Relaxed structures from a DFT study of Al on Zn's site at the threading edge (a-type) dislocation in ZnO (P63mc)

They can include metastable forms and reference structures, such as a clean host or a free molecule. Learned potentials proposed many of the starting structures, and made any amorphous part.

The host alone in the dipole's cell (340 O and 340 Zn atoms), relaxed in r2SCAN:
680
Lattice="27.3351 0 0 1.646 28.0585 -0.0001 0 0 10.4225" pbc="T T T"
Zn 21.321 14.103 0.001
Zn 19.815 17.001 0.001
Zn 21.335 19.677 0.173
O 9.132 9.233 1.94
O 6.192 9.262 1.934
O 4.572 11.995 1.943
O 10.75 11.976 1.946
O 7.67 12.121 1.95
O 22.81 17.016 1.944
O 19.838 17.058 1.95
O 25.762 17.331 1.947
O 18.576 20.192 1.949
O 24.068 20.158 1.943
O 19.633 0.176 1.984
O 23.013 0.198 1.981
O 16.254 0.257 1.983
O 26.445 0.326 1.979
O 12.828 0.443 1.983
O 2.565 0.508 1.98
O 9.399 0.632 1.987
O 6 0.655 1.986
O 17.957 2.924 1.978
O 21.323 2.892 1.978
O 24.706 2.941 1.976
O 14.572 3.038 1.979
O 0.796 3.075 1.977
O 11.142 3.244 1.984
O 4.252 3.282 1.983
O 7.698 3.455 1.999
O 19.663 5.64 1.973
O 22.993 5.641 1.972
O 16.331 5.715 1.973
O 26.345 5.719 1.971
O 2.406 5.884 1.97
O 12.966 5.866 1.974
O 5.869 6.189 1.986
O 9.524 6.15 1.986
O 21.326 8.441 1.966
O 18.146 8.496 1.965
O 24.511 8.49 1.964
O 15.014 8.643 1.962
O 27.653 8.64 1.96
O 3.358 8.872 1.95
O 11.973 8.855 1.954
O 19.774 11.308 1.961
O 22.875 11.3 1.96
O 25.948 11.445 1.957
O 16.708 11.462 1.959
O 1.624 11.691 1.952
O 13.697 11.69 1.955
O 21.321 14.128 1.955
O 24.364 14.24 1.951
O 18.286 14.27 1.954
O 15.292 14.528 1.954
O 27.357 14.515 1.951
O 3.013 14.772 1.951
O 12.301 14.766 1.954
O 6.097 14.922 1.955
O 9.23 14.919 1.956
O 16.88 17.361 1.952
O 1.435 17.569 1.955
O 13.87 17.575 1.958
O 4.518 17.716 1.959
O 10.795 17.716 1.961
O 7.658 17.765 1.961
O 21.347 20 2.007
O 27.064 20.349 1.951
O 15.56 20.369 1.956
O 2.854 20.476 1.959
O 6.047 20.546 1.963
O 12.441 20.487 1.962
O 9.256 20.55 1.964
O 21.273 22.738 1.999
O 17.779 22.929 1.982
O 24.775 22.879 1.981
O 14.353 23.135 1.974
O 28.233 23.087 1.971
O 4.29 23.225 1.971
O 7.646 23.28 1.973
O 10.991 23.251 1.974
O 19.592 25.531 1.988
O 22.966 25.506 1.988
O 26.402 25.639 1.981
O 16.159 25.715 1.982
O 2.523 25.823 1.977
O 12.732 25.905 1.981
O 5.948 25.96 1.978
O 9.339 25.988 1.98
Zn 23.047 21.812 2.542
Zn 16.239 2.141 2.596
Zn 19.633 2.056 2.597
Zn 23.025 2.079 2.596
Zn 26.448 2.208 2.595
Zn 12.812 2.331 2.596
Zn 2.568 2.393 2.596
Zn 6.01 2.549 2.598
Zn 9.377 2.528 2.598
Zn 17.981 4.797 2.598
Zn 21.328 4.764 2.598
Zn 24.686 4.815 2.596
Zn 0.741 4.949 2.594
Zn 14.617 4.913 2.596
Zn 11.194 5.12 2.598
Zn 4.19 5.156 2.598
Zn 7.693 5.361 2.602
Zn 19.721 7.504 2.602
Zn 22.933 7.505 2.602
Zn 16.535 7.572 2.601
Zn 26.129 7.576 2.599
Zn 1.923 7.704 2.595
Zn 13.416 7.693 2.598
Zn 4.934 7.897 2.594
Zn 10.398 7.873 2.596
Zn 18.191 10.35 2.603
Zn 21.323 10.295 2.604
Zn 24.46 10.344 2.602
Zn 15.12 10.498 2.598
Zn 27.541 10.494 2.596
Zn 3.215 10.722 2.586
Zn 12.113 10.707 2.589
Zn 6.154 11.089 2.603
Zn 9.17 11.065 2.605
Zn 22.88 13.144 2.6
Zn 19.757 13.152 2.601
Zn 16.697 13.313 2.595
Zn 25.957 13.295 2.593
Zn 1.615 13.547 2.587
Zn 13.705 13.547 2.589
Zn 4.603 13.835 2.598
Zn 10.715 13.818 2.598
Zn 7.662 13.957 2.606
Zn 21.312 15.956 2.602
Zn 18.249 16.112 2.592
Zn 24.4 16.078 2.59
Zn 15.292 16.385 2.591
Zn 27.356 16.37 2.588
Zn 3.026 16.622 2.596
Zn 12.284 16.617 2.597
Zn 6.102 16.771 2.602
Zn 9.212 16.767 2.603
Zn 22.786 18.832 2.598
Zn 19.874 18.882 2.605
Zn 17 19.217 2.589
Zn 25.639 19.184 2.586
Zn 1.33 19.426 2.59
Zn 13.964 19.432 2.593
Zn 4.468 19.575 2.595
Zn 7.652 19.624 2.598
Zn 10.832 19.574 2.597
Zn 19.486 21.89 2.551
Zn 16.022 22.194 2.571
Zn 26.545 22.162 2.564
Zn 2.622 22.332 2.581
Zn 12.647 22.344 2.586
Zn 5.979 22.412 2.59
Zn 9.311 22.415 2.592
Zn 21.275 24.622 2.592
Zn 24.713 24.748 2.588
Zn 17.833 24.801 2.589
Zn 14.401 25.008 2.591
Zn 28.172 24.958 2.589
Zn 4.266 25.099 2.592
Zn 11.016 25.123 2.595
Zn 7.649 25.153 2.595
Zn 19.572 27.419 2.596
Zn 22.972 27.392 2.596
Zn 26.404 27.522 2.594
Zn 16.144 27.601 2.594
Zn 2.525 27.704 2.594
Zn 5.96 27.843 2.595
Zn 12.718 27.79 2.596
Zn 9.34 27.87 2.599
Zn 7.653 8.386 2.779
O 4.917 7.896 4.549
O 6.174 11.038 4.55
O 24.411 16.059 4.548
O 19.852 18.833 4.547
O 22.791 18.792 4.539
O 19.633 2.071 4.586
O 23.024 2.098 4.585
O 16.24 2.157 4.586
O 26.447 2.232 4.583
O 12.812 2.349 4.588
O 2.568 2.416 4.586
O 9.38 2.53 4.594
O 6.006 2.552 4.593
O 17.983 4.81 4.579
O 21.328 4.779 4.579
O 24.683 4.832 4.577
O 14.619 4.927 4.58
O 0.739 4.968 4.577
O 11.192 5.135 4.587
O 4.195 5.174 4.586
O 7.697 5.322 4.604
O 19.721 7.509 4.57
O 22.931 7.512 4.569
O 16.537 7.574 4.567
O 26.124 7.58 4.565
O 1.916 7.706 4.557
O 13.421 7.692 4.561
O 10.408 7.871 4.554
O 7.645 8.061 4.611
O 18.187 10.345 4.567
O 21.322 10.294 4.567
O 24.463 10.341 4.565
O 15.113 10.488 4.563
O 27.547 10.486 4.561
O 3.221 10.721 4.553
O 12.104 10.703 4.557
O 9.147 11.008 4.554
O 19.752 13.143 4.563
O 22.884 13.136 4.561
O 16.683 13.298 4.56
O 25.969 13.282 4.557
O 1.627 13.538 4.557
O 13.692 13.536 4.56
O 4.619 13.813 4.556
O 10.698 13.794 4.559
O 7.662 13.931 4.56
O 21.311 15.939 4.556
O 18.235 16.088 4.553
O 15.287 16.375 4.561
O 27.359 16.362 4.557
O 3.034 16.609 4.562
O 12.275 16.602 4.565
O 6.106 16.757 4.565
O 9.207 16.753 4.566
O 17.009 19.21 4.561
O 25.624 19.181 4.555
O 1.327 19.414 4.565
O 13.965 19.42 4.568
O 4.467 19.567 4.569
O 7.652 19.618 4.571
O 10.831 19.566 4.57
O 19.447 21.916 4.592
O 23.101 21.861 4.593
O 16.007 22.197 4.58
O 26.566 22.17 4.576
O 2.628 22.337 4.576
O 12.642 22.347 4.578
O 5.98 22.417 4.577
O 9.31 22.42 4.578
O 21.274 24.605 4.605
O 17.829 24.819 4.59
O 24.719 24.772 4.59
O 14.4 25.024 4.585
O 28.175 24.98 4.582
O 4.266 25.116 4.582
O 11.015 25.136 4.584
O 7.649 25.167 4.583
O 19.572 27.429 4.593
O 22.971 27.403 4.592
O 26.405 27.547 4.586
O 16.143 27.62 4.588
O 2.525 27.729 4.584
O 12.718 27.805 4.588
O 5.958 27.859 4.586
O 9.339 27.883 4.589
Zn 5.92 6.235 5.148
Zn 19.632 0.19 5.205
Zn 23.012 0.214 5.202
Zn 16.254 0.271 5.202
Zn 26.446 0.351 5.2
Zn 2.567 0.533 5.2
Zn 12.827 0.463 5.2
Zn 9.399 0.641 5.201
Zn 5.999 0.665 5.201
Zn 17.956 2.937 5.201
Zn 21.323 2.906 5.201
Zn 24.706 2.958 5.198
Zn 0.798 3.097 5.195
Zn 14.57 3.054 5.197
Zn 4.256 3.305 5.193
Zn 11.138 3.263 5.194
Zn 7.697 3.437 5.197
Zn 19.662 5.644 5.197
Zn 22.995 5.647 5.196
Zn 16.326 5.717 5.191
Zn 26.351 5.724 5.187
Zn 2.425 5.891 5.17
Zn 12.949 5.869 5.176
Zn 9.483 6.179 5.155
Zn 21.326 8.435 5.203
Zn 18.146 8.487 5.202
Zn 24.511 8.482 5.201
Zn 15.016 8.63 5.198
Zn 27.65 8.629 5.196
Zn 11.983 8.847 5.195
Zn 3.345 8.868 5.192
Zn 6.2 9.22 5.204
Zn 9.114 9.184 5.21
Zn 19.77 11.294 5.209
Zn 22.879 11.287 5.208
Zn 16.7 11.447 5.203
Zn 25.956 11.432 5.202
Zn 1.627 11.683 5.194
Zn 13.692 11.679 5.196
Zn 4.584 11.975 5.195
Zn 10.735 11.953 5.197
Zn 7.669 12.103 5.207
Zn 21.321 14.103 5.212
Zn 18.268 14.246 5.204
Zn 24.38 14.219 5.203
Zn 15.279 14.517 5.195
Zn 27.369 14.506 5.193
Zn 3.026 14.759 5.198
Zn 12.286 14.75 5.2
Zn 6.101 14.913 5.206
Zn 9.225 14.909 5.207
Zn 19.815 17.001 5.212
Zn 22.83 16.966 5.208
Zn 25.769 17.332 5.192
Zn 16.872 17.357 5.195
Zn 1.441 17.561 5.201
Zn 13.863 17.565 5.204
Zn 4.521 17.713 5.207
Zn 10.79 17.711 5.208
Zn 7.657 17.764 5.209
Zn 18.584 20.19 5.203
Zn 24.049 20.157 5.199
Zn 15.563 20.368 5.204
Zn 27.057 20.351 5.201
Zn 2.85 20.481 5.204
Zn 12.443 20.489 5.207
Zn 6.044 20.553 5.207
Zn 9.257 20.556 5.208
Zn 21.279 22.699 5.208
Zn 17.777 22.944 5.204
Zn 24.78 22.898 5.204
Zn 14.356 23.149 5.202
Zn 28.23 23.106 5.2
Zn 4.287 23.242 5.201
Zn 7.645 23.294 5.203
Zn 10.993 23.264 5.203
Zn 19.595 25.533 5.204
Zn 22.963 25.509 5.204
Zn 16.159 25.732 5.202
Zn 26.403 25.661 5.202
Zn 2.523 25.847 5.201
Zn 12.733 25.921 5.202
Zn 5.947 25.978 5.202
Zn 9.339 26.003 5.203
Zn 21.335 19.677 5.385
O 6.192 9.262 7.145
O 19.633 0.176 7.195
O 23.013 0.198 7.193
O 16.254 0.257 7.194
O 26.445 0.326 7.19
O 12.828 0.443 7.194
O 2.565 0.508 7.192
O 9.399 0.632 7.198
O 6 0.655 7.197
O 17.957 2.924 7.19
O 21.323 2.892 7.189
O 24.706 2.941 7.188
O 14.572 3.038 7.19
O 0.796 3.075 7.188
O 11.142 3.244 7.196
O 4.252 3.282 7.195
O 7.698 3.455 7.21
O 19.663 5.64 7.184
O 22.993 5.641 7.183
O 16.331 5.715 7.184
O 26.345 5.719 7.182
O 2.406 5.884 7.182
O 12.966 5.866 7.185
O 5.869 6.189 7.198
O 9.524 6.15 7.198
O 21.326 8.441 7.177
O 18.146 8.496 7.176
O 24.511 8.49 7.175
O 15.014 8.643 7.173
O 27.653 8.64 7.171
O 3.358 8.872 7.161
O 11.973 8.855 7.166
O 9.132 9.233 7.151
O 19.774 11.308 7.172
O 22.875 11.3 7.171
O 25.948 11.445 7.168
O 16.708 11.462 7.171
O 1.624 11.691 7.163
O 13.697 11.69 7.166
O 4.572 11.995 7.154
O 10.75 11.976 7.157
O 7.67 12.121 7.161
O 21.321 14.128 7.166
O 24.364 14.24 7.162
O 18.286 14.27 7.165
O 15.292 14.528 7.166
O 27.357 14.515 7.162
O 3.013 14.772 7.162
O 12.301 14.766 7.165
O 6.097 14.922 7.167
O 9.23 14.919 7.168
O 22.81 17.016 7.155
O 19.838 17.058 7.161
O 25.762 17.331 7.159
O 16.88 17.361 7.163
O 1.435 17.569 7.166
O 13.87 17.575 7.169
O 4.518 17.716 7.17
O 10.795 17.716 7.172
O 7.658 17.765 7.173
O 21.347 20 7.218
O 18.576 20.192 7.161
O 24.068 20.158 7.154
O 27.064 20.349 7.163
O 15.56 20.369 7.167
O 2.854 20.476 7.17
O 6.047 20.546 7.174
O 12.441 20.487 7.173
O 9.256 20.55 7.176
O 21.273 22.738 7.21
O 17.779 22.929 7.193
O 24.775 22.879 7.192
O 14.353 23.135 7.186
O 28.233 23.087 7.183
O 4.29 23.225 7.183
O 7.646 23.28 7.184
O 10.991 23.251 7.185
O 19.592 25.531 7.2
O 22.966 25.506 7.199
O 26.402 25.639 7.192
O 16.159 25.715 7.194
O 2.523 25.823 7.188
O 12.732 25.905 7.192
O 5.948 25.96 7.19
O 9.339 25.988 7.192
Zn 16.239 2.141 7.808
Zn 19.633 2.056 7.809
Zn 23.025 2.079 7.808
Zn 26.448 2.208 7.807
Zn 12.812 2.331 7.808
Zn 2.568 2.393 7.807
Zn 6.01 2.549 7.81
Zn 9.377 2.528 7.809
Zn 17.981 4.797 7.809
Zn 21.328 4.764 7.809
Zn 24.686 4.815 7.808
Zn 0.741 4.949 7.805
Zn 14.617 4.913 7.807
Zn 11.194 5.12 7.81
Zn 4.19 5.156 7.81
Zn 7.693 5.361 7.813
Zn 19.721 7.504 7.813
Zn 22.933 7.505 7.813
Zn 16.535 7.572 7.812
Zn 26.129 7.576 7.81
Zn 1.923 7.704 7.806
Zn 13.416 7.693 7.809
Zn 4.934 7.897 7.805
Zn 10.398 7.873 7.808
Zn 18.191 10.35 7.814
Zn 21.323 10.295 7.815
Zn 24.46 10.344 7.813
Zn 15.12 10.498 7.809
Zn 27.541 10.494 7.807
Zn 3.215 10.722 7.798
Zn 12.113 10.707 7.8
Zn 6.154 11.089 7.814
Zn 9.17 11.065 7.816
Zn 22.88 13.144 7.812
Zn 19.757 13.152 7.813
Zn 16.697 13.313 7.806
Zn 25.957 13.295 7.804
Zn 1.615 13.547 7.798
Zn 13.705 13.547 7.801
Zn 4.603 13.835 7.809
Zn 10.715 13.818 7.81
Zn 7.662 13.957 7.817
Zn 21.312 15.956 7.813
Zn 18.249 16.112 7.804
Zn 24.4 16.078 7.801
Zn 15.292 16.385 7.802
Zn 27.356 16.37 7.799
Zn 3.026 16.622 7.807
Zn 12.284 16.617 7.808
Zn 6.102 16.771 7.813
Zn 9.212 16.767 7.814
Zn 22.786 18.832 7.81
Zn 19.874 18.882 7.817
Zn 17 19.217 7.801
Zn 25.639 19.184 7.797
Zn 1.33 19.426 7.802
Zn 13.964 19.432 7.804
Zn 4.468 19.575 7.806
Zn 7.652 19.624 7.809
Zn 10.832 19.574 7.808
Zn 23.047 21.812 7.753
Zn 19.486 21.89 7.762
Zn 16.022 22.194 7.782
Zn 26.545 22.162 7.775
Zn 2.622 22.332 7.792
Zn 12.647 22.344 7.797
Zn 5.979 22.412 7.801
Zn 9.311 22.415 7.803
Zn 21.275 24.622 7.803
Zn 24.713 24.748 7.799
Zn 17.833 24.801 7.8
Zn 14.401 25.008 7.803
Zn 28.172 24.958 7.8
Zn 4.266 25.099 7.803
Zn 11.016 25.123 7.807
Zn 7.649 25.153 7.807
Zn 19.572 27.419 7.807
Zn 22.972 27.392 7.807
Zn 26.404 27.522 7.806
Zn 16.144 27.601 7.806
Zn 2.525 27.704 7.805
Zn 5.96 27.843 7.807
Zn 12.718 27.79 7.807
Zn 9.34 27.87 7.81
Zn 7.653 8.386 7.99
O 19.633 2.071 9.797
O 23.024 2.098 9.796
O 16.24 2.157 9.798
O 26.447 2.232 9.794
O 12.812 2.349 9.799
O 2.568 2.416 9.797
O 9.38 2.53 9.805
O 6.006 2.552 9.804
O 17.983 4.81 9.79
O 21.328 4.779 9.79
O 24.683 4.832 9.789
O 14.619 4.927 9.791
O 0.739 4.968 9.788
O 11.192 5.135 9.799
O 4.195 5.174 9.797
O 7.697 5.322 9.816
O 19.721 7.509 9.781
O 22.931 7.512 9.78
O 16.537 7.574 9.778
O 26.124 7.58 9.776
O 1.916 7.706 9.769
O 13.421 7.692 9.772
O 4.917 7.896 9.76
O 10.408 7.871 9.765
O 7.645 8.061 9.823
O 18.187 10.345 9.778
O 21.322 10.294 9.779
O 24.463 10.341 9.776
O 15.113 10.488 9.775
O 27.547 10.486 9.772
O 3.221 10.721 9.765
O 12.104 10.703 9.768
O 6.175 11.038 9.761
O 9.147 11.008 9.765
O 19.752 13.143 9.774
O 22.884 13.136 9.773
O 16.683 13.298 9.771
O 25.969 13.282 9.768
O 1.627 13.538 9.768
O 13.692 13.536 9.771
O 4.619 13.813 9.768
O 10.698 13.794 9.77
O 7.662 13.931 9.771
O 21.311 15.939 9.767
O 18.235 16.088 9.764
O 24.411 16.059 9.76
O 15.287 16.375 9.772
O 27.359 16.362 9.769
O 3.034 16.609 9.773
O 12.275 16.602 9.776
O 6.106 16.757 9.776
O 9.207 16.753 9.777
O 19.852 18.833 9.759
O 22.791 18.792 9.75
O 17.009 19.21 9.772
O 25.624 19.181 9.767
O 1.327 19.414 9.776
O 13.965 19.42 9.779
O 4.467 19.567 9.78
O 7.652 19.618 9.782
O 10.831 19.566 9.782
O 19.447 21.916 9.804
O 23.101 21.861 9.804
O 16.007 22.197 9.791
O 26.566 22.17 9.788
O 2.628 22.337 9.787
O 12.642 22.347 9.79
O 5.98 22.417 9.788
O 9.31 22.42 9.79
O 21.274 24.605 9.816
O 17.829 24.819 9.801
O 24.719 24.772 9.801
O 14.4 25.024 9.796
O 28.175 24.98 9.794
O 4.266 25.116 9.793
O 11.015 25.136 9.795
O 7.649 25.167 9.794
O 19.572 27.429 9.804
O 22.971 27.403 9.804
O 26.405 27.547 9.798
O 16.143 27.62 9.8
O 2.525 27.729 9.796
O 12.718 27.805 9.8
O 5.958 27.859 9.798
O 9.339 27.883 9.8
Zn 19.632 0.19 10.416
Zn 23.012 0.214 10.413
Zn 16.254 0.271 10.413
Zn 26.446 0.351 10.411
Zn 2.567 0.533 10.411
Zn 12.827 0.463 10.411
Zn 9.399 0.641 10.412
Zn 5.999 0.665 10.412
Zn 17.956 2.937 10.412
Zn 21.323 2.906 10.413
Zn 24.706 2.958 10.409
Zn 0.798 3.097 10.406
Zn 14.57 3.054 10.408
Zn 4.256 3.305 10.404
Zn 11.138 3.263 10.406
Zn 7.697 3.437 10.408
Zn 19.662 5.644 10.408
Zn 22.995 5.647 10.407
Zn 16.326 5.717 10.402
Zn 26.351 5.724 10.399
Zn 2.425 5.891 10.382
Zn 12.949 5.869 10.387
Zn 5.92 6.235 10.36
Zn 9.483 6.179 10.366
Zn 21.326 8.435 10.415
Zn 18.146 8.487 10.413
Zn 24.511 8.482 10.412
Zn 15.016 8.631 10.41
Zn 27.65 8.629 10.408
Zn 11.983 8.847 10.406
Zn 3.345 8.868 10.403
Zn 6.2 9.22 10.415
Zn 9.114 9.184 10.421
Zn 19.77 11.294 10.42
Zn 22.879 11.287 10.42
Zn 16.7 11.447 10.414
Zn 25.956 11.432 10.413
Zn 1.627 11.683 10.405
Zn 13.692 11.679 10.408
Zn 4.584 11.975 10.406
Zn 10.735 11.953 10.408
Zn 7.669 12.103 10.418
Zn 18.268 14.246 10.416
Zn 24.38 14.219 10.415
Zn 15.279 14.517 10.407
Zn 27.369 14.506 10.404
Zn 3.026 14.759 10.409
Zn 12.286 14.75 10.411
Zn 6.101 14.913 10.417
Zn 9.225 14.909 10.418
Zn 22.83 16.966 10.42
Zn 25.769 17.332 10.403
Zn 16.872 17.357 10.406
Zn 1.441 17.561 10.413
Zn 13.863 17.565 10.415
Zn 4.521 17.713 10.418
Zn 10.79 17.711 10.419
Zn 7.657 17.764 10.42
Zn 18.584 20.19 10.414
Zn 24.049 20.157 10.411
Zn 15.563 20.368 10.415
Zn 27.057 20.351 10.412
Zn 2.85 20.481 10.416
Zn 12.443 20.489 10.418
Zn 6.044 20.553 10.418
Zn 9.257 20.556 10.419
Zn 21.279 22.699 10.42
Zn 17.777 22.944 10.415
Zn 24.78 22.898 10.416
Zn 14.356 23.149 10.413
Zn 28.23 23.106 10.411
Zn 4.287 23.242 10.413
Zn 7.645 23.294 10.415
Zn 10.993 23.264 10.415
Zn 19.595 25.533 10.415
Zn 22.963 25.509 10.416
Zn 16.159 25.732 10.413
Zn 26.403 25.661 10.413
Zn 2.523 25.847 10.412
Zn 12.733 25.921 10.413
Zn 5.947 25.978 10.413
Zn 9.339 26.003 10.414
